DFT results

Task: estimate the DFT-HSE06 result for Sn₂Pb₂In₄K₃Rb (space group I4mm, tetragonal).
Answer: mixing energy relative to Rb₂In₂PbSn and K₂In₂PbSn in the P4mm structure 1.197 meV atom⁻¹